Computed values

Formula; Symmetry; Case; Method; Remark; Result
SnGe3S2Se6; Pm; -; r²SCAN+D3(BJ); -; "mean distance from Sn to its 6 nearest neighbours 2.638 Å; mean distance from Ge to its 6 nearest neighbours 2.534 Å"
Be5NbO6; C2/m; -; DFT (r2SCAN); -; mean distance from the Be site to its 6 nearest neighbours 1.953 Å
tetragonal V2SiO5; No. 141; -3% [001] uniaxial strain; DFT (r2SCAN); -; lowest optical phonon at the zone centre (negative if imaginary) 63.01 cm⁻¹
rhombohedral CsAcSeTe; No. 160; -1.6% [0001] uniaxial strain; DFT (PBEsol); -; volume 40.4 Å³/atom
trigonal SrNiTeO6; No. 149; -; DFT (PBEsol); -; bulk modulus 107 GPa
Hg4TeSe3; P-43m; -; optB88-vdW; -; volume 30.7 Å³/atom
triclinic In5GaP4As2; No. 1; -; hybrid DFT (HSE06); -; mean distance from In to its 4 nearest neighbours 2.581 Å
triclinic CaGe2O5; -; (100) plane strained biaxially by -2%; DFT (r2SCAN); -; theoretical smallest direct gap 3.813 eV
tetragonal Tl2CdSnTe4; No. 121; -; DFT (r2SCAN); -; formation energy -0.25 eV/atom
hexagonal NaCaP; No. 189; -; hybrid DFT (HSE06); -; electron effective mass 0.24 m_e
1T-VTe2; P-3m1; -3% biaxial strain in the (0001) plane; r²SCAN+D3(BJ); without LO-TO splitting; highest zone-center phonon 280 cm-1
rhombohedral CsRbHCl; No. 160; -; LC-ωPBE; -; volume 35.1 Å³/atom
rhombohedral GeSiO3; No. 148; -; DFT (LDA); doubtful: it relaxed to a cell whose proportions differ from the given one's by over 8%; volume 11.5 Å³/atom
triclinic ordered Zn0.5Cd0.5AsP; No. 1; -; DFT (PBEsol); -; volume 21.1 Å³/atom
tetragonal Li2CdI4; No. 111; -; B1WC; -; theoretical band gap 3.57 eV
tetragonal Ag2Cu2TiTe4; No. 121; -; PBE0; -; "theoretical smallest direct gap 2.473 eV; shear modulus (Hill average) 17.86 GPa; Young's modulus (Hill average) 46.87 GPa; elastic constant C11 60.21 GPa; elastic constant C12 28.91 GPa; elastic constant C13 32.83 GPa"